freestanding (110)-oriented tetragonal HfO<sub>2</sub> (P42/nmc) thin film with a thickness of 6 cation layers, Miller indices referred to a 3.6 × 3.6 × 5.2 Å cell, 2 HCl adsorbed per 26 Å² surface cell on each side; PBEsol on r²SCAN+rVV10 geometries (remark: not checked against measurements; it may have no barrier to the lower form; the bare film was held to its symmetry; only metastable); ΔE per adsorbed HCl with respect to the clean film (negative when adsorption is favored) -1.565 eV